DFT results

| Formula | Space group | Case | measured | Theory | Remark | γ_surf [J m-2] |
|---|---|---|---|---|---|---|
| rhombohedral GaAlSb2 | R3m, No. 160 | (11-20) face, 6.6 Å film | - | DFT (r2SCAN) | doubtful: it includes the strain energy of another functional's geometry | 0.64 |
| inverse Heusler Mn2CoAl | - | (110) face, 8.0 Å film | - | MACE-MPA-0 (machine-learned potential) | - | 2.02 |
| PbFCl-type praseodymium oxide chloride | - | (100) face, 4.0 Å film | - | PET-OMat-S (machine-learned potential) | - | 0.42 |
| B19 TiPt | - | (100) face, 9.1 Å film | - | MEAM (force field) | - | 2.51 |
| orthorhombic PdNiSi2 | Pmn2_1, No. 31 | (100) face, 10.2 Å film | - | DFT (LDA) | doubtful: it includes the strain energy of another functional's geometry | 2.01 |
| ZnSnSb2 | R3m | (11-20) surface, 8.9 Å film | - | MACE-MPA-0 (machine-learned potential) | - | 0.34 |
| 1T-LiTiS2 | P-3m1 | (10-10) surface, 5.9 Å film | - | PET-OMat-S (machine-learned potential) | - | 0.56 |
| SnSiO4 | C2221 | (110) surface, 5.3 Å film | - | DFT-PBE | - | 0.39 |
| hexagonal La2O3 | P-3m1 | (0001) surface, 12.1 Å film | - | DFT-PBEsol | - | 0.77 |
| gamma-molybdenum monocarbide | - | (11-20) face, 5.8 Å film | - | DFT (r2SCAN) | doubtful: it includes the strain energy of another functional's geometry | 3.55 |
| tetragonal Nb5Te4 | I4/m, No. 87 | (001) face, 3.6 Å film | - | DFT (LDA) | doubtful: it includes the strain energy of another functional's geometry | 1.46 |
| tetragonal Ni3Fe | I4/mmm, No. 139 | (100) face, 5.3 Å film | - | DFT-PBE | - | 2.30 |
| γ-titanium monoaluminide | P4/mmm, No. 123 | (110) face, 8.0 Å film | - | DFT (LDA) | doubtful: it includes the strain energy of another functional's geometry | 1.95 |
| MoGeSi | I4mm | (110) surface, 4.6 Å film | - | DFT-PBEsol | - | 2.10 |
| orthorhombic WMo | Cmme, No. 67 | (010) face, 4.4 Å film | - | EAM (force field) | - | 2.36 |
| orthorhombic NiAg2Al5 | Pmm2, No. 25 | (110) face, 4.7 Å film | - | MACE-MPA-0 (machine-learned potential) | - | 0.67 |
| rhombohedral CSi3 | R3m, No. 160 | (11-20) face, 6.8 Å film | - | DFT-PBEsol | - | 1.19 |
| tetragonal AgO4I | I-42m, No. 121 | (100) face, 5.2 Å film | - | RPBE | doubtful: it includes the strain energy of another functional's geometry | -0.13 |
| rutile hafnium(IV) oxide | - | (001) face, 8.1 Å film | - | revPBE | - | 1.86 |
| trigonal GaAlNP | P3m1, No. 156 | (11-20) face, 10.6 Å film | - | rSCAN | doubtful: it includes the strain energy of another functional's geometry | 0.34 |
| α-dilanthanum trisulfide | - | (010) face, 6.1 Å film | - | PBEsol+D3 | doubtful: it includes the strain energy of another functional's geometry | 1.17 |
| hexagonal molybdenum monophosphide | - | (11-20) face, 8.1 Å film | - | optB88-vdW | doubtful: it includes the strain energy of another functional's geometry | 2.58 |
| Cr | Im-3m | (111) surface, 11.4 Å film | Cr (bcc, Im-3m): mean surface energy 2.32 J/m² (best value, extrapolated to 0 K) | DFT-PBEsol | - | 3.91 |
| L11 CoPt | - | (10-10) face, 3.9 Å film | - | DFT-PBE | - | 1.86 |